Calculated properties

When InGaZnO$_4$ in the R3m structure with 11.1% Ta occupancy of the Zn positions (dopant density 1.4×10²¹ cm⁻³) (Ga and Zn ordered into separate layers, periodic C$_{1h}$ impurity centers in the neutral charge state, lattice vectors from r2SCAN before doping, SOC off) is calculated with r2SCAN (remark: not checked against measurements; another form is close in energy, and other methods may prefer it), the average energy of the lowest majority-spin Ta d-like level in the conduction band referenced to the VBM is 3.48 eV, the low-energy edge of the first majority-spin tantalum d level in the conduction band, referenced to the valence band top is 3.44 eV, the top of the lowest Ta d level in the majority-spin channel of the conduction band above the valence band maximum is 3.52 eV, the occupancy of the lowest majority-spin Ta d level in the conduction band is 100 % and the Ta site-projected fraction of the lowest majority-channel Ta d-like CB state is 71 %.
We ran rev-vdW-DF2//r2SCAN+rVV10 on the reaction Zn(CH3)2(g) → ZnCH3* + CH3* (dissociative adsorption; ZnCH3 goes to the As atom and CH3 to the Ga atom) at two bonded surface atoms (bare Ga and bare As) on clean GaAs(111)A-2×2 (1.66 nm² cell) (remark: r2SCAN+rVV10 missed its lab check on barriers; a lower path may exist) and found that its E$_a$ (relative to the adsorbed state) is 0.29 eV, its ΔE$_{TS}$ with reactants at infinite separation as reference is -0.05 eV, its activation energy for the back reaction is 1.15 eV and its overall barrier height, largest energy difference between any state and a later, higher one is 0.29 eV.
When the ligand transfer F* + Si(CH3)3(NMe2) → NMe2* + SiF(CH3)3, which hands NMe2 to a top Sc atom (originally bonded to 5 F) on (100) ScF$_3$ at the fivefold site (cell area 1.62 nm²) is calculated with RPBE//r2SCAN+rVV10 (remark: not checked against measurements), the adsorption energy E$_{ads}$ prior to reaction, with negative values for exothermic adsorption is 0.11 eV, the energy change from the separated reactants to the products as adsorbed, desorption not included is 0.76 eV and the energy change of reaction at infinite separation of reactants and products, using the lowest-energy form of the surface found is 0.54 eV.
We ran RPBE//rev-vdW-DF2 on the reaction Zr(N(CH3)2)4(g) + 3 Al(C2H5)3(g) → ZrAl3(s) + 4 CH3NCH2(g) + 9 C2H4(g) + 13/2 H2(g) (remark: this method missed its lab check, putting depositions too far uphill) and found that its electronic reaction energy ΔE$_r$ is 10.68 eV, its free energy change of the reaction at 200 °C, 1 bar of each gas is -0.85 eV, its free energy change of the reaction at 300 °C, 1 bar of each gas is -2.85 eV and its free energy change of the reaction at 400 °C, 1 bar of each gas is -4.85 eV.
When Sn on Ga's site in GaAlSb2 [P-4m2] (an ordered alloy) is calculated with r2SCAN+rVV10 with HSE06 band edges + a hydrogenic model with r2SCAN's band mass (remark: spin-orbit coupling matters here, and is left out; not converged with the cell's size; this method missed its lab check), the E(+1/0) - E$_{VBM}$ is 1.08 eV and the E$_{CBM}$ - E(+1/0) is 0.01 eV.
We ran rev-vdW-DF2 on the dissociation of adsorbed HCOOH into adsorbed COOH and H on CH$_2$CHCHCH$_2$-precovered Ru(0001) (2.0 CH$_2$CHCHCH$_2$ per nm²) (A = 1.02 nm²) (remark: this method missed its lab check on clean surfaces' barriers) and found that its forward activation barrier from the adsorbed reactant is 0.26 eV, its reverse barrier referenced to the products adsorbed separately is 1.12 eV and its transition-state destabilisation relative to the clean surface, both energies referenced to the gas (positive = less stable) is 0.04 eV.
When Au migration by the vacancy mechanism in Ti2CN [I41/amd] (an ordered alloy, on Ti's site, paired with a vacancy of Ti) is calculated with optB86b-vdW on r2SCAN geometries (remark: not checked against measurements; the host rearranges differently round the pair and the lone vacancy), the solute–vacancy binding enthalpy at 0 K (positive when the pair is bound) is 0.76 eV.
When Si_Mo–V_S complex in free-standing monolayer 2H-MoS$_2$ is calculated with HSE06 (remark: a lower bound, as the guest's own compounds aren't counted; not checked against measurements), the E$_{form}$ of the neutral defect, Mo-rich, Si reference: diamond-structure bulk is 3.84 eV and the E$_{form}$ of the neutral defect, S-rich, Si reference: diamond-structure bulk is 2.38 eV.
When O_i at the C core of the vacancy-type Frank partial in C1 Si1 [#186] (polytype 4H, Burgers vector b = 1/4[0001], line sense ⟨11-20⟩, fault lying in (0001), best core structure located, defects 12.3 Å apart along the core) is calculated with dielectric-dependent r2SCAN hybrid on r2SCAN geometries (remark: the same calculation in r2SCAN missed its lab check in Si; the clean core has a lower form, which was corrected for), the segregation energy from the bulk (charge state 0) to the dislocation core (charge state +1), Fermi level at mid-gap, sign chosen so that positive means attraction is 4.36 eV.
When the reaction Ir(hfac)(CO)2(g) + 4 CH3CH(CH3)OH(g) → Ir(s) + 4 CH3C(CH3)O(g) + 3/2 C2H2(g) + 4 CO(g) + 6 HF(g) (hfac: hexafluoroacetylacetonate) is calculated with CCSD(T) with measured sublimation enthalpies, the ΔH_298K for the reaction is 4.00 eV.
We ran r2SCAN on F2 Mg1 [#136] (rutile structure, shear on the (110) plane in the [001] direction, remaining stresses relaxed to zero) and found that its volumetric strain at a shear strain of 21% is 0.8 %, its volumetric strain at a shear strain of 24.5% is 1.2 % and its volumetric strain at a shear strain of 28% is 1.7 %.
When the surface reaction Al(CH$_3$)$_3$Cl_ads → Al(CH$_3$)$_3$_ads + Cl_ads on single-crystal Ni(111) is calculated with r2SCAN+rVV10//rev-vdW-DF2 (remark: this method puts whole depositions too far uphill; a bond is so stretched that an adsorbate may be little more than its pieces), the ΔE of reaction with adsorbates at infinite separation is -0.05 eV.
When a Zn atom (bonded to 4 O and 1 H; to 4 O without the defect; 2.09 Å from the defect) at interstitial H (charge -1; as H on metal; nearest metals In at 1.8 Å, Zn at 1.9 Å, Zn at 2.1 Å, In at 2.9 Å and In at 2.9 Å) in amorphous In-Zn-O with In:Zn = 1:2 is calculated with LAK on r2SCAN geometries (remark: such values missed their lab check; a learned potential made the glass; usually not the lowest form at this charge), the ⁶⁷Zn NQCC (C_Q) is -14.6 MHz.
When thermal ALD of Ni2Al3 on Al-terminated Ni2Al3(10-11) from Ni(tmeda)Cl2, then Al(C2H5)3 (doses: 10 Pa for 2 s then 100 Pa for 10 s, with 5 s purges, tmeda: tetramethylethylenediamine) is calculated with a mean-field microkinetic model on optB88-vdW//rev-vdW-DF2 (worse than guessing on published processes) (remark: this model missed its lab check; the precursor already loosens a ligand as it lands; the model has no sink for the precursor's carbon, so any that stays limits growth; saturation is unsure, as dense layers rebuild the surface; no growth of Ni2Al3, with solid C favoured; that may be false, as this functional puts deposition too far uphill; the co-reactant alone keeps depositing its own metal; not yet steady; a gap in growth may be false, as a full layer can jam in the model), the net Al gain per ALD cycle at a substrate temperature of 300 °C is 0.00 atoms/nm² and the net Ni gain per ALD cycle at a substrate temperature of 300 °C is 0.00 atoms/nm².
We ran DD-PBE0 on a single Cl-for-O substitution in amorphous-phase InGaZnO$_4$ (remark: a learned potential made the glass; not checked against measurements) and found that its standard deviation over sites of the reaction energy for filling the O vacancy from ½Cl$_2$ (charge 0 when empty, +1 when filled, Fermi level at the CBM) is 0.64 eV.
When the reaction NH2(surface) + 1/2 F2(g) → F(surface) + 1/2 N2(g) + H2(g) on partially F-exchanged GaN(10-10) (2.0 NH$_2$ per nm² replaced by F), originally with one NH$_2$ on each top Ga and one H on each top N (cell area 0.99 nm²) is calculated with RPBE//r2SCAN+rVV10 (remark: not checked against measurements), the mean differential reaction energy over the range from zero to this coverage is -2.99 eV.